{"compound": "ZrSi₂", "space_group": "Cmcm, orthorhombic", "system": "fluorine hopping between interstitial positions", "method": "r2SCAN meta-GGA", "remark": "not checked against measurements", "migration barrier for diffusion within the (010) plane (without zero-point energy) [eV]": 0.63, "migration barrier for diffusion within the (010) plane (with zero-point energy) [eV]": 0.60}